Computed values

compound  space group  system  theory  remark  result
Ta2O5  Pmmn  N_{O} (site 3 of 3), 5% N doping  DFT (PBE)  doubtful  total spin magnetic moment of the cell 1 Bohr magnetons; maximum local spin moment 0.672 Bohr magnetons
Zn2CdSe3  P3m1  In_{Cd} (site 2 of 2), 1 out of 6  DFT (PBE)  doubtful: the moment doesn't fit the electron count, so bands are partly filled on this k-mesh  total spin magnetic moment of the cell 0.778 Bohr magnetons; maximum local spin moment 0.131 Bohr magnetons
ordered Ga1.5Al0.5O3  Cm  neutral Va_{Ga} (site 3 of 3), cell size N_atoms = 30  DFT (PBE)  -  total spin magnetic moment of the cell 3 Bohr magnetons; maximum local spin moment 0.581 Bohr magnetons
M'-YTaO4  P2/c  N substituting for O (4-fold site), 1 in 16  DFT (PBE)  -  total spin magnetic moment of the cell 1 Bohr magnetons; maximum local spin moment 0.473 Bohr magnetons
alpha-AlLiO2  -  Pb_{Al}, +1% biaxial strain in the (0001) plane (cubic {111}), 1 in 13 substituted  DFT (PBEsol)  -  total spin magnetic moment of the cell 1 Bohr magnetons; maximum local spin moment 0.277 Bohr magnetons
ordered InTe0.25Se0.25S0.5  P3m1  Bi_{Te}, 1 out of 4  PBE+D3(BJ)  doubtful: the moment doesn't fit the electron count, so bands are partly filled on this k-mesh  total spin magnetic moment of the cell 0.668 Bohr magnetons; maximum local spin moment 0.184 Bohr magnetons
rock-salt RbBr  -  neutral Br_{i}, cell size N_atoms = 32  hybrid DFT (HSE06)  -  total spin magnetic moment of the cell 1 Bohr magnetons
ordered ZnGe0.5Si0.5N2  Pc  neutral Va_{Zn} (site 1 of 2), cell size N_atoms = 32  PBE+U  -  total spin magnetic moment of the cell 2 Bohr magnetons; maximum local spin moment 0.285 Bohr magnetons
GeSi2O6  C2  Al_{Si}, 25% Al doping  DFT (PBEsol)  -  total spin magnetic moment of the cell 1 Bohr magnetons; maximum local spin moment 0.198 Bohr magnetons
ordered In0.75Ga0.25Se0.5S0.5  P3m1  Ge_{In} (next to 1 Ga and 3 S), 16.7% Ge doping  DFT (LDA)  doubtful  total spin magnetic moment of the cell 0.268 Bohr magnetons; maximum local spin moment 0.067 Bohr magnetons
theta-Al2O3  -  neutral Va_{Al} (6-fold site), cell size N_atoms = 30  DFT (PBE)  -  total spin magnetic moment of the cell 3 Bohr magnetons; maximum local spin moment 0.418 Bohr magnetons
SbNiO3  R3  neutral Va_{Sb} (site 1 of 2), cell size N_atoms = 40  DFT (r2SCAN)  doubtful  total spin magnetic moment of the cell 0.282 Bohr magnetons; maximum local spin moment 1.632 Bohr magnetons
Si2CN4  Aea2  neutral Va_{Si}, cell size N_atoms = 28  DFT (r2SCAN)  -  total spin magnetic moment of the cell 4 Bohr magnetons; maximum local spin moment 0.629 Bohr magnetons
Hg3S2Te  P3m1  Mn substituting for Hg (next to 3 S and 1 Te), 1 in 12  r2SCAN+rVV10  doubtful: the moment doesn't fit the electron count, so bands are partly filled on this k-mesh  total spin magnetic moment of the cell 4.892 Bohr magnetons; maximum local spin moment 4.226 Bohr magnetons
NaHS  P21/m  neutral Va_{Na}, cell size N_atoms = 36  DFT (PBEsol)  doubtful  total spin magnetic moment of the cell 0.314 Bohr magnetons; maximum local spin moment 0.022 Bohr magnetons
Bi2MnTe4  R-3m  neutral Te_{Mn}, cell size N_atoms = 28  PBE+D3(BJ)  doubtful: the moment doesn't fit the electron count, so bands are partly filled on this k-mesh  total spin magnetic moment of the cell 14.56 Bohr magnetons; maximum local spin moment 3.974 Bohr magnetons
TiSi5C6  P3m1  In_{Ti}, 1 out of 4  DFT (PBE)  doubtful  total spin magnetic moment of the cell 0.393 Bohr magnetons; maximum local spin moment 0.030 Bohr magnetons
VTaAl2O8  Cm  neutral Va_{O} (site 7 of 8), cell size N_atoms = 36  DFT (PBEsol)  -  total spin magnetic moment of the cell 2 Bohr magnetons
Cr2ZnS4  I41/amd  As_{S}, 1 out of 16  DFT (r2SCAN)  -  total spin magnetic moment of the cell 23 Bohr magnetons; maximum local spin moment 2.783 Bohr magnetons
RuGe  Pm-3m  Pd_{Ru}, 1 out of 16  optB88-vdW  -  total spin magnetic moment of the cell 0.001 Bohr magnetons; maximum local spin moment 0.000 Bohr magnetons
ordered CdS0.2Te0.8  Cm  As_{Te} (site 2 of 4), 1 out of 12  DFT (PBEsol)  doubtful  total spin magnetic moment of the cell 0.062 Bohr magnetons; maximum local spin moment 0.006 Bohr magnetons
Ga2AlAs3  Cm  neutral Va_{Ga}, cell size N_atoms = 36  DFT (LDA)  doubtful  total spin magnetic moment of the cell 0.000 Bohr magnetons; maximum local spin moment 0.000 Bohr magnetons
Sc2YInN4  Pmm2  neutral Va_{N} (site 2 of 4), cell size N_atoms = 32  DFT (PBE)  doubtful  total spin magnetic moment of the cell 0.128 Bohr magnetons; maximum local spin moment 0.013 Bohr magnetons
ordered Sc0.25In0.75N  P4/mmm  neutral Va_{In} (site 2 of 2), biaxial ε∥ = -3% on (001), 32 atoms/cell  DFT (PBE)  doubtful: the moment doesn't fit the electron count, so bands are partly filled on this k-mesh  total spin magnetic moment of the cell 1.264 Bohr magnetons; maximum local spin moment 0.145 Bohr magnetons